DFT results

1. amorphous oxide with a metal composition of In:Ga:Zn = 1:1:4, O atom (neighbours Zn at 1.92 Å (which has 4 O), Zn at 1.95 Å (4 O), In at 2.15 Å (6 O); 2.3 Å from the defect) at an O vacancy (charge +2; the missing O was bonded to 2 In, 1 Ga and 1 Zn; nearest metals In at 1.9 Å, Zn at 2.0 Å, Ga at 2.4 Å, In at 2.6 Å and Zn at 3.2 Å): r2SCAN meta-GGA (remark: not checked against measurements; a learned potential made the glass; without the cell's charged background, about 0.2 eV higher per unit of positive charge; with the core hole its sign may differ) initial-state O 1s binding-energy shift (relative to its element's mean in the defect-free film) 0.19 eV, initial-state O 1s binding-energy shift (relative to the same atom without the defect) 0.81 eV
2. SiHBr₂* → SiHBr* + Br* on the Si-terminated Mo₃Si(110) surface: optB88-vdW//rev-vdW-DF2 (remark: the same calculation in rev-vdW-DF2 missed its lab check) activation barrier from the adsorbed reactant 0.23 eV
3. ZnO, Sn_Zn center, charge-state-specific ground-state geometry: HSEsol (remark: unreliable, as a carrier is only weakly bound; not checked against measurements) lowest principal value of the elastic dipole (positive if it expands the crystal) (charge +1, Fermi level at the valence band top) 11.0 eV, middle principal value of the elastic dipole (positive if it expands the crystal) (charge +1, Fermi level at the valence band top) 12.8 eV, highest principal value of the elastic dipole (positive if it expands the crystal) (charge +1, Fermi level at the valence band top) 12.8 eV
4. Σ35 (513)[11-2] symmetric tilt grain boundary in bcc Mo: r2SCAN meta-GGA (remark: this method missed its lab check) grain boundary energy 2.251 J/m², excess volume per area 0.30 Å
5. Al(CH₃)Br₂* → AlBr₂* + CH₃* on Al-terminated Al₃Ti(110): rev-vdW-DF2 (remark: this method missed its lab check) activation barrier from the adsorbed reactant 0.33 eV, energy of the transition state relative to the gas-phase reactant -1.54 eV
6. non-crystalline Al₂O₃ with 7.2 surface OH groups per square nanometer, reaction phenol → OPh* + H* (by O-H scission), 1.11 nm² surface unit cell: HSE06-D3(BJ)//r²SCAN+rVV10 (remark: r2SCAN+rVV10 missed its lab check on barriers; a lower path may exist; one patch of a glass that a learned potential made; the slab has a lower form) transition-state energy (relative to the separated reactants) -0.52 eV
7. amorphous oxide with a metal composition of In:Ga:Zn = 5:1:6, Zn atom (bonded to 4 O and 1 H; to 5 O without the defect; 1.87 Å from the defect) at an O vacancy holding one H (charge -1; as H on metal; the missing O was bonded to 1 In, 1 Ga and 2 Zn; nearest metals Zn at 2.0 Å, In at 2.1 Å, Zn at 2.3 Å, Ga at 2.4 Å and Zn at 2.9 Å): r2SCAN meta-GGA (remark: not checked against measurements; a learned potential made the glass; it may ionize in a larger cell; metals trap two of the electrons, and in HSE06 such forms are almost never as stable as charge +1; without the cell's charged background, about 0.2 eV higher per unit of positive charge; with the core hole its sign may differ) initial-state Zn 1s binding-energy shift (relative to its element's mean in the defect-free film) 0.50 eV, initial-state Zn 1s binding-energy shift (relative to the same atom without the defect) 0.49 eV
8. an adlayer of NH2 on Al/Ni-terminated NiAl(110), 0.94 nm² cell: RPBE//rev-vdW-DF2 (remark: not checked against measurements) mean formation energy per adsorbate (1.1 per nm², against NH3(g) and H2(g)) 0.02 eV, mean formation energy per adsorbate (4.3 per nm², against NH3(g) and H2(g)) 0.10 eV, mean formation energy per adsorbate (6.4 per nm², against NH3(g) and H2(g)) 0.14 eV, mean formation energy per adsorbate (8.5 per nm², against NH3(g) and H2(g)) 0.15 eV
9. interstitial Cu in amorphous MgAl₂O₄, charge state +2, ground-state site in each structural model, averaged over models: r2SCAN meta-GGA (remark: a learned potential made the glass) Bader charge of Cu 1.15 e, net spin moment 1 μB
10. one Pt atom on free-standing monolayer 1H-WSe2 with two neighbouring Se vacancies in the upper face: rev-vdW-DF2 on r²SCAN+rVV10 geometries (remark: the same calculation in r2SCAN+rVV10 missed its lab check) binding energy (at its deepest site, against the free atom, positive if bound) 6.00 eV, energy relative to an adatom on the pristine sheet (at its deepest site) -3.34 eV
11. gas-phase ligand exchange Cu(acac)2 + BH3 → CuH(acac) + BH2OC(CH3)(CHC(CH3)(O)), acac: acetylacetonate: ωB97M-V//ωB97X-D3(BJ) (remark: not checked against measurements) reaction enthalpy at 298 K -29.8 kJ/mol, Gibbs energy of reaction at 100 °C and 1 bar -42.7 kJ/mol, Gibbs energy of reaction at 200 °C and 1 bar -46.9 kJ/mol, Gibbs energy of reaction at 300 °C and 1 bar -51.1 kJ/mol, Gibbs energy of reaction at 400 °C and 1 bar -55.3 kJ/mol
12. OH-terminated m-ZrO₂(-111) (4.5 bridging OH nm⁻²), Ru atom (bonded to 4 O, and to 2 O of the surface) of intact adsorbed RuO4, θ = 0.75 nm⁻²: r²SCAN on r²SCAN+rVV10 geometries (remark: a bond of the surface opens; less sure, as electrons probably drifted into a level that the hole pulls down) Bader charge of Ru (with the core hole, counting its charge) 1.71 e, adsorbate's gain of Bader electrons with the core hole (which overstates the charge transfer) 0.77
13. a-Al₂O₃ between two Mo(110) contacts (6.2 extra O/nm²), O atom (bonded to 2 Al at 1.75 to 1.79 Å and 1 Mo at 2.15 Å; 2.2 Å into the amorphous Al2O3 from the electrode's outer plane) in a stack: PBEsol ΔSCF on r²SCAN geometries (remark: atoms' shifts narrowly missed their lab check; one small model of the interface; the stack has a lower, rebuilt form; the oxide's binding energies are probably too high) core-level O 1s binding energy (from the Fermi level, calibrated to one measured line) 531.10 eV
14. single gas-phase pair of neutral He and B atoms, lowest-energy state found, with respect to the isolated atoms: scalar-relativistic PBE0 (remark: not checked against measurements) interaction energy (2 Å apart) 0.221 eV, interaction energy (2.2 Å apart) 0.112 eV, interaction energy (2.4 Å apart) 0.052 eV, interaction energy (2.6 Å apart) 0.021 eV
15. Hf₀.₅Zr₀.₅O₂:(Ga,Ta) in the polar Pca2₁ phase, on 6.25% and 6.25% of cation sites respectively, fully relaxed, one Hf₁₄Zr₁₄Ga₂Ta₂O₆₄ SQS, uniform switching through the tetragonal P4_2/nmc structure: r2SCAN meta-GGA (remark: the same calculation in r2SCAN+rVV10 missed its lab check; real films switch at far lower fields) intrinsic coercive field from the path's steepest slope (forward) 8.5 MV/cm, intrinsic coercive field from the path's steepest slope (backward) 9.9 MV/cm
16. the aqueous oxidation of the Si-Si bond of Si(SiH3)2F-SiH3 (a cluster model of silicon) by peracetic acid, 3 further explicit waters, etchant at 1 mol/L, multistep oxidation: PBE0-D3(BJ)/SMD//B3LYP-D4 (remark: this method missed its lab check; in ωB97M-V/SMD it lies below a neighboring minimum, so is no barrier from that side) Gibbs energy of the first transition state relative to the separated reactants (Si-O forms and 2 H transfers, 25 °C) 44.1 kJ/mol